Computed values

When a carbon–niobium defect pair (C$_\text{O}$–Nb$_\text{Hf}$) in monoclinic HfO$_{2}$ (P2$_{1}$/c) (charge +2, spin 1/2, on the O site with 3 Hf at a mean 2.08 Å, about C1 symmetry, nucleus: Hf with 7 O at 2.02 to 2.24 Å, 3.1 Å from the atom with the most spin) is calculated with HSE06 hybrid DFT, the net spin on the atom (in its Voronoi cell) is 0.010 electrons, the net s spin on the atom (in its PAW sphere) is 0.001 electrons, the net p spin on the atom (in its PAW sphere) is 0.001 electrons and the net d spin on the atom (in its PAW sphere) is 0.008 electrons.
We ran r2SCAN meta-GGA on an O atom (bonded to 1 In and 2 Ga; 3.88 Å from the defect) at an O vacancy holding two H (charge 0; as two H on metals; the missing O was bonded to 1 In, 1 Ga and 1 Zn; nearest metals Zn at 1.8 Å, Ga at 2.1 Å, In at 2.6 Å, Ga at 3.1 Å and Ga at 3.2 Å) in amorphous phase of In-Ga-Zn-O with 1:2:1 cation stoichiometry (remark: not checked against measurements; a learned potential made the glass; with the core hole its sign may differ) and found that its initial-state O 1s binding-energy shift (relative to its element's mean in the defect-free film) is -0.17 eV and its initial-state O 1s binding-energy shift (relative to the same atom without the defect) is -0.04 eV.
When an In atom (bonded to 6 O at 2.16 to 2.24 Å) in In-Zn-O in the amorphous phase (In:Zn at. ratio 1:5) (defect-free quenched configuration #3) is calculated with r2SCAN meta-GGA (remark: such values missed their lab check, which had only other elements; a learned potential made the glass), the quadrupole coupling C_Q of ¹¹⁵In is 175 MHz and the field-gradient asymmetry η is 0.72.
When dimethylamine, (CH3)2NH, on the bare Ru (10$\bar{1}$0) face (molecularly adsorbed at 1.09 per nm²) is calculated with rev-vdW-DF2 (remark: the same calculation in r2SCAN+rVV10 missed its lab check), the adsorption energy (negative if bound) is -1.60 eV.